{"compound": "a-Si₃N₄ with an areal density of 4.3 per nm² for NH₂ and 4.3 per nm² for NH", "system": "Mo(CO)6 adsorbed on a full inhibitor layer of 2,2,6,6-tetramethyl-3,5-heptanedione (enol) (bound by Hthd + NH2* → C11H19O2* + NH3; 1.7 per nm²), 1.16 nm² surface unit cell, gas-phase pressure of 10 Pa", "method": "transition-state theory on rev-vdW-DF2//r2SCAN+rVV10", "remark": "not checked against measurements; one patch of a glass that a learned potential made; the slab has a lower form; with estimated vibrations", "log10 of the equilibrium fractional coverage by the intact molecule, ignoring reactions (250 °C)": -10.0}
{"compound": "breaking of the Al-O bond in a cluster model of Al₂O₃, AlF₂(H₂O)-OAl(OH)₂(H₂O), on reaction with H₃PO₄ in the aqueous phase", "system": "plus 3 explicit H2O, etchant conc. 1 M, route beginning with attachment of the incoming group to the metal", "method": "ωB97M-V/SMD//B3LYP-D4", "remark": "this method missed its lab check; the metal has fewer neighbors than in many solids, so may react far more easily than its film; the metal may hold too few waters; ωB97M-V's barriers on metals are below measured ones; forms with a further bridge, which can be much lower, were left out", "Gibbs energy barrier at 25 °C (largest rise from the reactants or any minimum reached first) [kJ/mol]": 35.4, "log10 of the Eyring rate per bond in s⁻¹ (25 °C, 1 mol/L of etchant)": 6.6}